DFT results

Formula	System	Theory	Remark	Result
a-Si₃N₄ surface bearing 4.3 NH₂ groups and 4.3 NH groups per nm²	reaction NH2* + FC6H4NH2 → C6H5FN* + NH3, 1.16 nm² supercell	HSE06-D3(BJ)//r2SCAN+rVV10	r2SCAN+rVV10 missed its lab check on barriers; its edge-sharing tetrahedra may be unusually reactive; one patch of a glass that a learned potential made; the adsorbed and transition states count from slightly different forms of the surface; the slab has a lower form	activation barrier from the adsorbed state 1.82 eV
(100) HfF₄	ligand transfer F* + SOCl2 → Cl* + SOFCl, which hands Cl to a top Hf atom (originally bonded to 6 F), 1.52 nm² surface cell	RPBE//r2SCAN+rVV10	r2SCAN+rVV10 missed its lab check on barriers; a higher saddle may lie on the way; a lower path may exist	activation energy from the adsorbed state 0.88 eV; ETS relative to the separated reactants 1.12 eV; reverse activation energy from the adsorbed products 0.16 eV; largest cumulative energy rise from any state to a later one on the reaction and desorption pathway 1.12 eV
α-cristobalite SiO₂(101) with 4.9 single Si-OH groups per nm²	reaction O-H* + Ir(MeCp)(chd) → O-Ir(chd)* + MeCpH (first ligand exchange; chd = 1,3-cyclohexadiene), 1.63 nm² surface cell	RPBE//r2SCAN+rVV10	r2SCAN+rVV10 missed its lab check on barriers	activation energy from the adsorbed state 1.42 eV; TS energy vs. separated reactants 1.72 eV; reverse activation energy from the adsorbed products 0.37 eV; max(Ej − Ei) over all states i and later states j of the reaction path, including the desorbed state 1.72 eV
H/Ge(001)-(2×1), H-covered everywhere but the reaction site	reaction NH3(g) → NH2* + H* (dissociative adsorption) at the two atoms of one dimer (bare Ge and bare Ge), 2.56 nm² surface cell	HSE06-D3(BJ)//r2SCAN+rVV10 with a ωB97M-V cluster correction	r2SCAN+rVV10 missed its lab check on barriers	activation energy from the adsorbed state 1.45 eV; TS energy vs. separated reactants 0.28 eV; reverse barrier 1.48 eV
H-passivated 4H-SiC(0001) surface with bilayer steps	reaction SiH2Cl2(g) + H* → SiH2Cl* + HCl(g) (exchange with a surface group; the two bonds swap partners) at a surface C atom at a step's edge, 2.62 nm² surface cell	r2SCAN+rVV10	not checked against measurements	activation energy from the adsorbed state 3.46 eV; TS energy vs. separated reactants 3.16 eV; reverse activation energy from the adsorbed products 2.13 eV; max(Ej − Ei) over all states i and later states j of the reaction path, including the desorbed state 3.46 eV
amorphous Al2O3 with 7.2 OH per nm²	reaction O-H* + SiPh(OMe)3 → O-SiPh(OMe)2* + MeOH (SiPh(OMe)3 = trimethoxy(phenyl)silane), 2.22 nm² cell	optB88-vdW//r2SCAN+rVV10	r2SCAN+rVV10 missed its lab check on barriers; a higher saddle may lie on the way; a lower path may exist; an unconfirmed saddle; one patch of a glass that a learned potential made; the saddle may be that of another motion; the slab has a lower form	activation barrier from the adsorbed state 0.40 eV; apparent activation energy relative to the separated reactants -1.43 eV
amorphous MoO₃ with 4.1 OH/nm² (model of the native oxide on Mo)	reaction MoCl5 → MoCl4* + Cl*, 1.46 nm² supercell	rev-vdW-DF2//r2SCAN+rVV10	r2SCAN+rVV10 missed its lab check on barriers; from a constrained structure, not a true saddle; one patch of a glass that a learned potential made	activation barrier from the adsorbed state 0.26 eV; apparent activation energy relative to the separated reactants -0.75 eV
bare TiSi₂ (C54) (001)	reaction aniline → NHPh* + H* (by N-H scission, with further changes of bonds), 1.57 nm² supercell	optB88-vdW//r2SCAN+rVV10	r2SCAN+rVV10 missed its lab check on barriers; includes a rearrangement of the surface; other bonds change too; the slab has a lower form	activation barrier from the adsorbed state 1.01 eV
H-covered Si(001)-2×1	reaction SiHCl(g) + H* → SiH2Cl* (insertion in a surface bond) at a surface Ge atom next to Si, 2.36 nm² cell	RPBE//r2SCAN+rVV10	not checked against measurements; a lower path may exist	activation energy from the adsorbed state 0.15 eV; TS energy vs. separated reactants -0.03 eV; reverse barrier 1.88 eV
monoclinic-phase ZrO₂(1̄11) with no adsorbates	reaction HfCl4 → HfCl3* + Cl* (dissociative adsorption), 1.33 nm² surface cell	r2SCAN+rVV10	this method missed its lab check on barriers; a lower path may exist	activation energy from the adsorbed state 0.85 eV; TS energy vs. separated reactants -2.57 eV; reverse barrier 0.47 eV
Cl-passivated Si(001)-(2×1) with +3.0% biaxial in-plane strain	reaction H2(g) + Cl* → H* + HCl(g) (exchange with a surface group; the two bonds swap partners) at a surface Si atom, 2.51 nm² surface cell	HSE06-D3(BJ)//r2SCAN+rVV10	not checked against measurements	activation energy from the adsorbed state 1.87 eV; TS energy vs. separated reactants 1.83 eV; reverse activation energy from the adsorbed products 1.24 eV
AlN(101̄0) passivated with one NH₂ group per top-layer Al and one H atom per top-layer N	reaction NH2* + aniline → NHPh* + NH3 (surface group's replacement), 0.93 nm² supercell	RPBE//r2SCAN+rVV10	not checked against measurements; a lower path may exist	activation energy from the adsorbed state 2.12 eV; energy of the transition state with respect to the infinitely separated reactants 2.29 eV; reverse activation energy relative to the adsorbed products -0.05 eV
Si₃₂P₄O₇₄ supercell representing PSG with Si/P = 8	reaction P-O + H2O → P-OH + H-O of one molecule with one P-O bond, one representative bond, r = 1.54 Å, attacked atom P (neighbors O ×4), leaving atom O (neighbors P ×1, Si ×1, bond angle 157°)	rev-vdW-DF2 on r2SCAN+rVV10 geometries	barely checked against measurements; the glass is a bond-switching model; other bonds change too; probably about 0.2 eV too low, to judge by coupled cluster on molecules; the highest of 2 saddles; the H passes by way of another atom; includes the molecule's move from another atom, where it may react more easily; a higher saddle may lie on the way	energy barrier relative to the most stable pre-reaction complex at the bond 0.81 eV
borosilicate glass with four B to 15 Si (modelled as Si30B8O72)	reaction B-O + NH3 → B-NH2 + H-O of one molecule with one B-O bond, at one 1.36 Å bond picked as typical, with the attacked B bonded to 3 O, and the leaving O to 1 B and 1 Si at an angle of 145° to the bond	r2SCAN on r2SCAN+rVV10 geometries	barely checked against measurements; the glass is a bond-switching model; other bonds change too; probably about 0.2 eV too low, to judge by coupled cluster on molecules; includes the molecule's move from another atom, where it may react more easily	energy barrier relative to the most stable pre-reaction complex at the bond 1.82 eV
(110)-oriented Mo with a (2×1) superstructure of O in threefold hollows (one O per two surface Mo atoms)	reaction Hf(NMe2)4 → Hf(NMe2)3* + NMe2* (Hf(NMe2)4 = tetrakis(dimethylamido)hafnium), 1.12 nm² supercell	r2SCAN+rVV10	this method missed its lab check on barriers; from a constrained structure, not a true saddle; the adsorbed molecule has a nearly broken bond	activation barrier from the adsorbed state 3.60 eV
otherwise H-covered GaN(0001), strained by +1.5% in its plane	reaction NH3(g) + CH3* → NH2* + CH4(g) (exchange with a surface group; the molecule's H atom bonds to the surface group's C atom, and the rest of the molecule stays on the surface) at a surface Ga atom, H on three top atoms in four, a neighbouring Ga bears H, 1.08 nm² cell	RPBE//r2SCAN+rVV10	not checked against measurements	activation energy from the adsorbed state 1.49 eV; TS energy vs. separated reactants 0.36 eV; reverse activation energy from the adsorbed products 0.40 eV
bare Cu(111)	reaction Si(nBu)(OH)3 → C4H11O3Si* + H* (by O-H scission; Si(nBu)(OH)3 = butyltrihydroxysilane), 0.88 nm² cell	rev-vdW-DF2//r2SCAN+rVV10	r2SCAN+rVV10 missed its lab check on barriers; crowded by its periodic images	activation barrier from the adsorbed state 0.98 eV; apparent activation energy relative to the separated reactants 0.16 eV
monoclinic HfO₂(001) with a bridging hydroxyl coverage of 7.6 OH/nm²	reaction O-H* + O-Hf(NEtMe)3* → (O)2Hf(NEtMe)2* + HNEtMe (later ligand exchange; following O-H* + Hf(NEtMe)4 → O-Hf(NEtMe)3* + HNEtMe; the grafted Hf is bonded to two O and one OH of the surface), 1.06 nm² surface cell	RPBE//r2SCAN+rVV10	r2SCAN+rVV10 missed its lab check on barriers	Ea 0.28 eV; reverse activation energy from the adsorbed products 1.16 eV; max(Ej − Ei) over all states i and later states j of the reaction path, including the desorbed state 0.28 eV
α-AlF3(01-12) at its sixfold site	ligand transfer F* + Zn(CH3)2 → CH3* + ZnF(CH3), which hands CH3 to a top Al atom (originally bonded to 6 F), 1.92 nm² cell	ωB97M-V//r2SCAN+rVV10	r2SCAN+rVV10 missed its lab check on barriers; a higher saddle may lie on the way; a lower path may exist; the barrier may be largely the molecule's release from another site; the saddle may be that of another motion	activation energy from the adsorbed state 2.09 eV; ETS relative to the separated reactants 1.00 eV; reverse activation energy from the adsorbed products 0.59 eV; largest cumulative energy rise from any state to a later one on the reaction and desorption pathway 2.09 eV
Ru(0001) with a terrace Cl coverage of 6.0 nm⁻²	etch step *RuCl3 + *Cl → RuCl4(g) (the Ru is an adatom, and takes Cl from the terrace), 1.01 nm² surface cell	rev-vdW-DF2//r2SCAN+rVV10	not checked against measurements	Ea 0.00 eV; reverse activation energy from the adsorbed products 0.41 eV
porous organosilicate glass (SiCOH) with a CH3:Si ratio of 2:3 (Si₂₇C₁₈O₄₅H₅₄ model)	reaction Si-O + H2O → Si-OH + H-O of one molecule with one Si-O bond, at the bond with the most stable TS found	r2SCAN on r2SCAN+rVV10 geometries	barely checked against measurements; the glass is a bond-switching model; probably about 0.2 eV too low, to judge by coupled cluster on molecules	energy barrier relative to the most stable pre-reaction complex at the bond 1.41 eV
amorphous Si₂N₂O with NH₂, OH and NH surface densities of 1.7, 3.4 and 3.4 nm⁻², respectively	etch step (*N)(*O)2Si(NH2) + HF(g) + H2O(g) → (*N)(*O)2SiF + H2O(g) + NH3(g) (HF replacing NH2, with H2O as the proton's relay), fourfold-coordinated Si, initially 1.63/1.64 Å from its O neighbors and 1.71/1.72 Å from its N neighbors, 1.71 Å bond dissociates, 1.18 nm² simulation cell	rev-vdW-DF2//r2SCAN+rVV10	r2SCAN+rVV10 missed its lab check on barriers; its edge-sharing tetrahedra may be unusually reactive; one patch of a glass that a learned potential made; one site of one small amorphous model; the surface is metastable, as it has a lower form	activation energy from the adsorbed state 0.40 eV; ETS (relative to separated reactants) -0.98 eV; reverse activation energy relative to the adsorbed products 1.04 eV; max(E_later − E_earlier) over all pairs of states on the reaction pathway, desorption included 1.19 eV
bare cubic TaN(100), distorted	reaction MoF6 → MoF5* + F*, 1.54 nm² cell	RPBE//r2SCAN+rVV10	r2SCAN+rVV10 missed its lab check on barriers; a lower path may exist; a structure isn't fully relaxed; its electronic state is in doubt; the ideal slab's distortion is peculiar to this cell	activation barrier from the adsorbed state 0.16 eV; apparent activation energy relative to the separated reactants -3.04 eV
clean InN (112̄0)	reaction Sc (adatom) + In (top layer) → Sc (top layer) + In (adatom) (an adatom's exchange into the top layer), 1.40 nm² surface cell	r2SCAN+rVV10	not checked against measurements	activation energy from an intermediate 0.05 eV; reverse barrier 3.53 eV; overall reaction barrier, maximum energy rise from any state to a subsequent state 0.05 eV
hydrogenated amorphous silicon, with 10% H (modelled as H12Si108)	reaction Si-H + H2O → Si-OH + H2 of one molecule with one Si-H bond, mean over 3 typical bonds	PBE0-D3(BJ) on r2SCAN+rVV10 geometries	barely checked against measurements; a learned potential made the glass; probably about 0.2 eV too low, to judge by coupled cluster on molecules	energy barrier relative to the most stable pre-reaction complex at the bond 1.25 eV
clean Co(0001)	reaction Zr(NMe2)4 → C8H23N4Zr* + H* (by C-H scission; Zr(NMe2)4 = tetrakis(dimethylamido)zirconium), 0.84 nm² supercell	optB88-vdW//r2SCAN+rVV10	r2SCAN+rVV10 missed its lab check on barriers; crowded by its periodic images	activation barrier from the adsorbed state 0.76 eV; apparent activation energy relative to the separated reactants -1.82 eV
MgCl2(10-14)	ligand transfer Cl* + Sn(acac)2 → acac* + SnCl(acac), which hands acac to a top Mg atom (originally bonded to 5 Cl), 1.56 nm² cell	RPBE//r2SCAN+rVV10	r2SCAN+rVV10 missed its lab check on barriers; a lower path may exist	activation energy from the adsorbed state 0.80 eV; ETS relative to the separated reactants 0.62 eV; reverse barrier from an intermediate 0.29 eV; largest cumulative energy rise from any state to a later one on the reaction and desorption pathway 0.80 eV
clean strained Si(001)-(2×1), ε∥ = +1.5%	reaction Ga (second layer) + Si (top layer) → Ga (top layer) + Si (second layer) (direct exchange between the top two layers; the two bonded atoms swap places directly, with no adatom or vacancy to help), 2.44 nm² surface cell	RPBE//r2SCAN+rVV10	not checked against measurements; a bare dimer is flat rather than buckled in some state; on this stretched face a flat dimer may be lower	Ea 1.14 eV; reverse barrier 1.58 eV